DFT results

| Compound | Symmetry | System | Theory | Remark | Result |
|---|---|---|---|---|---|
| (010)-oriented orthorhombic Pt5Cr surface | No. 65 | d_slab = 5.8 Å | r²SCAN | - | surface energy 1.80 J m-2 |
| tetragonal ordered Sc0.875In0.125N | No. 123 | - | GGA-PBEsol | - | bulk modulus 207 GPa |
| orthorhombic Ni3Ir3Zr2 | No. 47 | - | LDA | - | density of states N(E) averaged over approximately E_F ± 0.4 eV 0.826 states/eV per atom |
| VNCl4 | P-1 | O substituting for N, 1 in 6 | LC-ωPBE | doubtful: differences from other cells or methods may come from unequal k-meshes, smearings or other settings | maximum site-projected spin moment 0.846 Bohr magnetons |
| Ag12AlSn3 | P4/mmm | - | LDA | doubtful | density of states N(E) averaged over approximately E_F ± 0.4 eV 0.282 states/eV per atom |
| double perovskite MnCoY2O6 | - | - | r²SCAN | - | minimum interatomic distance 1.904 Å |
| HfVS2Se2 | C2/m | sheet, 1 layer | r2SCAN+D3(BJ) | - | net magnetization 0.18 μB per atom |
| Sn2Ca4N | - | (001) surface slab, approximately 7 Å thick, indexed in the ordered unit cell, with Mg on the outermost Ca sites | HSE | - | density of states N(E) averaged over approximately E_F ± 0.2 eV 0.273 states/eV per atom |
| (001)-oriented monoclinic TaBa2N3 surface | No. 15 | d_slab = 13.2 Å | HSE | - | ionization potential 4.09 eV |
| tetragonal GaNbZr | No. 139 | - | r²SCAN | - | a-axis lattice constant 3.857 Å; c 15.23 Å; calculated density 7.442 g cm⁻³; nearest-neighbor distance averaged over all atoms 2.781 Å; minimum interatomic distance 2.727 Å |
| BaMg6Sn2 | P4/mmm | Al substituting for Mg (14-fold site), 1 in 24 | rev-vdW-DF2 | - | density of states N(E) averaged over approximately E_F ± 0.4 eV 0.321 states/eV per atom |
| monoclinic TaCsP2O8 | No. 12 | neutral Cs vacancy, supercell size: 48 atoms | DD-RSH-CAM | - | computed energy gap between occupied and unoccupied states 0.000 eV; maximum site-projected spin moment 0.176 Bohr magnetons |
| rhombohedral IrRu4 | No. 166 | Pt-on-Ir substitution, sublattice concentration 1/7 | GGA-PBEsol | - | density of states N(E) averaged over approximately E_F ± 0.4 eV 0.991 states/eV per atom |
| hexagonal cobalt metal (Co) | No. 191 | (0001) facet, d_slab = 10.4 Å | WC | - | net magnetization 1.65 μB per atom |
| orthorhombic CuBa2F6 | No. 64 | - | GGA-PBEsol | - | net magnetization 0.11 μB per atom |
| trigonal AlIn2AsSb2 | No. 156 | neutral Sb vacancy (site 3 of 4), supercell size: 36 atoms | r²SCAN | - | mean outward displacement of first-shell atoms from the defect site -0.474 Å; maximum atomic displacement in the host lattice 1.461 Å |
| orthorhombic NiCo3SiGe | No. 31 | - | r²SCAN | - | density of states N(E) averaged over approximately E_F ± 0.4 eV 0.511 states/eV per atom; DOS spin polarization near E_F -26.90 %; maximum site-projected spin moment 1.166 Bohr magnetons |
| rhombohedral iridium(III) fluoride (IrF3) | No. 167 | (11-20) facet, d_slab = 7.4 Å | HISS+SOC | - | CBM depth below vacuum 5.38 eV |
| Sn2Ge2SSe3 | Cm | - | SCAN0 | - | computed energy band gap 1.04 eV |
| (11-20)-oriented trigonal NiCo4Fe surface | No. 156 | d_slab = 3.7 Å | HSE12 | - | computed energy band gap 0.00 eV |
| monoclinic Cd2MgS2Se | No. 8 | - | HSE | - | a-axis lattice constant 15.38 Å; lattice parameter b 4.178 Å; c 9.932 Å |
| TaPt2Se3Te3 | Cm | (010) surface, 5.8 Å film | GGA-PBEsol | - | WF 4.92 eV |
| Cd5ZnTe6 | P31m | (10-10) surface, 20.4 Å film | LDA | - | ionization potential 5.32 eV |
| (100)-oriented tetragonal CuTa surface | No. 129 | d_slab = 11.1 Å | AM05 | - | density of states N(E) averaged over approximately E_F ± 0.2 eV 0.760 states/eV per atom |